Simulation summary

With PBEsol, we obtain for N diffusion along the Σ9 (114)[1-10] symmetric tilt grain boundary in bcc W (remark: the same calculation in r2SCAN missed its lab check) a ΔE for moving the solute from its most stable bulk W site to the segregation site (negative = downhill) of -2.53 eV.